DFT-PBEsol gives Li3MgAl4 (#115) (remark: doubtful: it relaxed to a cell whose proportions differ from the given one's by over 8%) a density of electronic states g(E) within roughly 0.4 eV on either side of the Fermi level of 0.357 states/eV per atom.